DFT results

Q: What does rev-vdW-DF2//r2SCAN+rVV10 give for the removal of one surface atom as Ru(g) on bare Ru(10$\bar{1}$0) following chlorine adsorption, 1.1 × 10¹⁴ cm⁻² Cl added (0.92 nm^2 surface supercell) (remark: not checked against measurements; an upper bound; its electronic state is in doubt; r2SCAN+rVV10's magnetism here may be an artefact)?
A: The lowest removal energy found among the sites, with any ligands supplied by the surface is 8.33 eV.

Q: What does RPBE//r2SCAN+rVV10 give for the removal of one surface atom as HfF4(g) on fluorinated monoclinic HfO$_{2}$($\bar{1}$11) (restructured, F-bearing) after a surface uptake of 0.8 HF nm⁻² (1.31 nm^2 surface supercell) (remark: not checked against measurements; a rebuilt layer, which a real surface needn't reach; an upper bound)?
A: The lowest removal energy found among the sites, with any ligands supplied by the surface is 0.75 eV.

Task: estimate the RPBE//r2SCAN+rVV10 result for the removal of one surface atom as Mo(g) on bare Mo(211) following nitrogen adsorption, 4.1 × 10¹⁴ cm⁻² N added (0.97 nm^2 surface supercell) (remark: not checked against measurements; a rebuilt layer, which a real surface needn't reach; an upper bound; r2SCAN+rVV10's magnetism here may be an artefact).
Answer: lowest removal energy found among the sites, with any ligands supplied by the surface 6.37 eV

Task: estimate the rev-vdW-DF2//r2SCAN+rVV10 result for the removal of one surface atom as SrBr2(g) on restructured, hydroxylated tetragonal-phase SrTiO$_{3}$(001) slab, SrO-terminated, with OH bridging pairs of Sr and lattice OH, 3.3 OH per square nanometre swapped for Br (1.21 nm^2 surface supercell) (remark: not checked against measurements; an upper bound).
Answer: lowest removal energy found among the sites, with any ligands supplied by the surface 3.98 eV

Q: What does RPBE//r2SCAN+rVV10 give for the removal of one surface atom as GaF3(g) on GaN(10-10), with one OH on each top Ga and one H on each top N, after adsorbing 8.1 HF per nm² (0.99 nm² cell) (remark: not checked against measurements; a rebuilt layer, which a real surface needn't reach; an upper bound)?
A: The lowest removal energy found among the sites, with any ligands supplied by the surface is 2.60 eV.

Q: What does rev-vdW-DF2//r2SCAN+rVV10 give for the removal of one surface atom as SiH(g) on 1.9 H/nm² adsorbed on the initially bare 4H-SiC (11$\bar{2}$0) surface (1.07 nm^2 surface supercell) (remark: not checked against measurements; an upper bound)?
A: The lowest removal energy found among the sites, with any ligands supplied by the surface is 8.83 eV.

Task: estimate the HSE06//r2SCAN+rVV10 result for the removal of one surface atom as GaF3(g) on reconstructed fluorinated β-Ga$_{2}$O$_{3}$(010) surface exposing terminal and bridging F, following replacement of 0.7 O per nm² with 2 F each (1.37 nm^2 surface supercell) (remark: not checked against measurements; a rebuilt layer, which a real surface needn't reach; an upper bound).
Answer: lowest removal energy found among the sites, with any ligands supplied by the surface 3.67 eV

Task: estimate the r2SCAN+rVV10 result for the removal of one surface atom as PO(g) on InP(110) surface carrying 12.2 adsorbed oxygen atoms per nm², with no adsorbates beforehand (1.47 nm^2 surface supercell) (remark: not checked against measurements; a rebuilt layer, which a real surface needn't reach; an upper bound).
Answer: lowest removal energy found among the sites, with any ligands supplied by the surface 6.00 eV

Q: What does r2SCAN+rVV10 give for the removal of one surface atom as ZnBr2(g) on initially bare amorphous InGaZnO4, after adsorbing 6.0 HBr per nm² (1.16 nm² cell) (remark: not checked against measurements; a rebuilt layer, which a real surface needn't reach; an upper bound; one patch of a glass that a learned potential made)?
A: The lowest removal energy found among the sites, with any ligands supplied by the surface is 2.43 eV.

Task: estimate the r2SCAN+rVV10 result for the removal of one surface atom as AlCl3(g) on hydroxylated α-Al2O3(1-102), with 4.1 terminal OH and 4.1 bridging OH per nm², after adsorbing 6.6 HCl per nm² (1.22 nm^2 surface supercell) (remark: not checked against measurements; a rebuilt layer, which a real surface needn't reach; an upper bound; the starting surface has a lower form).
Answer: lowest removal energy found among the sites, with any ligands supplied by the surface 2.07 eV

Task: estimate the RPBE//r2SCAN+rVV10 result for the removal of one surface atom as H2O(g) on initially bare monoclinic WO3(001), after adsorbing 2.8 HCl per nm² (1.08 nm² cell) (remark: not checked against measurements; an upper bound).
Answer: lowest removal energy found among the sites, with any ligands supplied by the surface 0.38 eV

Q: What does rev-vdW-DF2//r2SCAN+rVV10 give for the removal of one surface atom as VCl(g) on initially bare VN(100), after replacing 1.5 N per nm² by 3 Cl each (0.67 nm² cell) (remark: not checked against measurements; an upper bound; its electronic state is in doubt)?
A: The lowest removal energy found among the sites, with any ligands supplied by the surface is 6.29 eV.

Task: estimate the rev-vdW-DF2//r2SCAN+rVV10 result for the removal of one surface atom as H2O(g) on amorphous Si2N2O with 1.7 NH2, 3.4 OH and 3.4 NH per nm², after adsorbing 5.1 HF per nm² (1.18 nm² cell) (remark: not checked against measurements; a rebuilt layer, which a real surface needn't reach; an upper bound; one patch of a glass that a learned potential made; the starting surface has a lower form).
Answer: lowest removal energy found among the sites, with any ligands supplied by the surface 1.12 eV

Task: estimate the rev-vdW-DF2//r2SCAN+rVV10 result for the removal of one surface atom as Co(g) on bare Co(0001) following hydrogen adsorption, 19.0 × 10¹⁴ cm⁻² H added (0.63 nm^2 surface supercell) (remark: not checked against measurements; an upper bound; its electronic state is in doubt).
Answer: lowest removal energy found among the sites, with any ligands supplied by the surface 6.61 eV

Task: estimate the RPBE//r2SCAN+rVV10 result for the removal of one surface atom as GeF(g) on germanium (100)-(2×1) with a single hydrogen on each dimer atom, after 0.8 H per nm² are replaced by fluorine (1.28 nm^2 surface supercell) (remark: not checked against measurements; an upper bound).
Answer: lowest removal energy found among the sites, with any ligands supplied by the surface 3.73 eV

Q: What does r2SCAN+rVV10 give for the removal of one surface atom as RhF3(g) on bare Rh(100) following fluorine adsorption, 20.9 × 10¹⁴ cm⁻² F added (1.15 nm^2 surface supercell) (remark: not checked against measurements; a rebuilt layer, which a real surface needn't reach; an upper bound; its electronic state is in doubt; r2SCAN+rVV10's magnetism here may be an artefact)?
A: The lowest removal energy found among the sites, with any ligands supplied by the surface is 4.29 eV.

Task: estimate the r2SCAN+rVV10 result for the removal of one surface atom as Si(g) on initially bare Si0.5Ge0.5(100), with buckled dimers (p(2×2)), after adsorbing 9.8 O per nm² (1.23 nm² cell) (remark: not checked against measurements; a rebuilt layer, which a real surface needn't reach; an upper bound; one random arrangement of the alloy).
Answer: lowest removal energy found among the sites, with any ligands supplied by the surface 5.72 eV

Task: estimate the rev-vdW-DF2//r2SCAN+rVV10 result for the removal of one surface atom as AuH(g) on bare Au(100) following hydrogen adsorption, 5.9 × 10¹⁴ cm⁻² H added (1.34 nm^2 surface supercell) (remark: not checked against measurements; an upper bound).
Answer: lowest removal energy found among the sites, with any ligands supplied by the surface 2.70 eV

Task: estimate the HSE06//r2SCAN+rVV10 result for the removal of one surface atom as CF(g) on initially bare diamond(100), with symmetric dimers (2×1), after adsorbing 15.8 HF per nm² (1.01 nm^2 surface supercell) (remark: not checked against measurements; an upper bound; r2SCAN+rVV10's magnetism here may be an artefact).
Answer: lowest removal energy found among the sites, with any ligands supplied by the surface 9.27 eV

Q: What does RPBE//r2SCAN+rVV10 give for the removal of one surface atom as SiBr3(g) on originally adsorbate-free Si(111) in the (2×2) adatom/rest-atom reconstruction, with 15.6 Br nm⁻² added by adsorption (1.53 nm^2 surface supercell) (remark: not checked against measurements; a rebuilt layer, which a real surface needn't reach; an upper bound)?
A: The lowest removal energy found among the sites, with any ligands supplied by the surface is 0.67 eV.

Task: estimate the RPBE//r2SCAN+rVV10 result for the removal of one surface atom as GeF4(g) on initially bare rutile GeO2(110), after replacing 3.7 O per nm² by 2 F each (1.07 nm² cell) (remark: not checked against measurements; an upper bound; sensitive to the slab's thickness).
Answer: lowest removal energy found among the sites, with any ligands supplied by the surface 0.87 eV

Task: estimate the r2SCAN+rVV10 result for the removal of one surface atom as AlCl3(g) on AlN(0001) (0.75 ML NH$_{2}$ and 0.25 ML NH$_{3}$ filling the Al top sites) + 6.0 HCl adsorbed per nm² (1.00 nm^2 surface supercell) (remark: not checked against measurements; an upper bound; the polar slab has an unscreened field).
Answer: lowest removal energy found among the sites, with any ligands supplied by the surface 7.12 eV

Q: What does HSE06//r2SCAN+rVV10 give for the removal of one surface atom as TiF4(g) on fluorinated anatase TiO$_{2}$ (001) surface bearing 4.7 terminal F/nm², after 1.6 O/nm² were each substituted by 2 F (1.28 nm^2 surface supercell) (remark: not checked against measurements; a rebuilt layer, which a real surface needn't reach; an upper bound)?
A: The lowest removal energy found among the sites, with any ligands supplied by the surface is 4.12 eV.

Q: What does rev-vdW-DF2//r2SCAN+rVV10 give for the removal of one surface atom as ZrF4(g) on structurally rearranged, initially clean (001) face of monoclinic ZrO$_{2}$ that has adsorbed 8.4 HF molecules per square nanometer (1.07 nm^2 surface supercell) (remark: not checked against measurements; a rebuilt layer, which a real surface needn't reach; an upper bound)?
A: The lowest removal energy found among the sites, with any ligands supplied by the surface is 3.49 eV.

Task: estimate the r2SCAN+rVV10 result for the removal of one surface atom as SiF4(g) on C54-type TiSi$_{2}$(001), clean and reconstructed, after F adsorption at 7.7 nm⁻² (1.57 nm^2 surface supercell) (remark: not checked against measurements; a rebuilt layer, which a real surface needn't reach; an upper bound).
Answer: lowest removal energy found among the sites, with any ligands supplied by the surface 0.84 eV

Q: What does RPBE//r2SCAN+rVV10 give for the removal of one surface atom as AgO(g) on bare Ag(100) following oxygen adsorption, 6.0 × 10¹⁴ cm⁻² O added (1.33 nm^2 surface supercell) (remark: not checked against measurements; an upper bound)?
A: The lowest removal energy found among the sites, with any ligands supplied by the surface is 2.55 eV.

Q: What does rev-vdW-DF2//r2SCAN+rVV10 give for the removal of one surface atom as NF3(g) on initially bare ZrN(100), after replacing 4.8 N per nm² by 3 F each (0.84 nm² cell) (remark: not checked against measurements; a rebuilt layer, which a real surface needn't reach; an upper bound; r2SCAN+rVV10's magnetism here may be an artefact)?
A: The lowest removal energy found among the sites, with any ligands supplied by the surface is 16.92 eV.

Q: What does rev-vdW-DF2//r2SCAN+rVV10 give for the removal of one surface atom as LaF3(g) on rearranged form of fluorinated hexagonal La$_{2}$O$_{3}$(0001), with F, after adsorbing 3.3 HF per nm² (1.20 nm^2 surface supercell) (remark: not checked against measurements; a rebuilt layer, which a real surface needn't reach; an upper bound)?
A: The lowest removal energy found among the sites, with any ligands supplied by the surface is 4.66 eV.

Task: estimate the r2SCAN+rVV10 result for the removal of one surface atom as Ta(g) on (100) face of cubic TaN carrying 15.6 adsorbed hydrogen atoms per nm², with no adsorbates beforehand (0.77 nm^2 surface supercell) (remark: not checked against measurements; a rebuilt layer, which a real surface needn't reach; an upper bound; its electronic state is in doubt; r2SCAN+rVV10's magnetism here may be an artefact; the slab may be too thin; the starting surface has a lower form).
Answer: lowest removal energy found among the sites, with any ligands supplied by the surface 9.96 eV

Task: estimate the rev-vdW-DF2//r2SCAN+rVV10 result for the removal of one surface atom as AlI3(g) on bare Al(100) following iodine adsorption, 6.3 × 10¹⁴ cm⁻² I added (1.27 nm^2 surface supercell) (remark: not checked against measurements; a rebuilt layer, which a real surface needn't reach; an upper bound).
Answer: lowest removal energy found among the sites, with any ligands supplied by the surface 2.41 eV

Task: estimate the rev-vdW-DF2//r2SCAN+rVV10 result for the removal of one surface atom as GaBr3(g) on GaAs(110) surface carrying 5.9 adsorbed bromine atoms per nm², with no adsorbates beforehand (1.35 nm^2 surface supercell) (remark: not checked against measurements; a rebuilt layer, which a real surface needn't reach; an upper bound).
Answer: lowest removal energy found among the sites, with any ligands supplied by the surface 3.44 eV

Q: What does HSE06//r2SCAN+rVV10 give for the removal of one surface atom as SiF4(g) on F-bearing a-SiO$_{2}$ + 4.1 HF(ads)/nm² in a rearranged geometry (1.45 nm^2 surface supercell) (remark: not checked against measurements; a rebuilt layer, which a real surface needn't reach; an upper bound; one patch of a glass that a learned potential made)?
A: The lowest removal energy found among the sites, with any ligands supplied by the surface is 1.52 eV.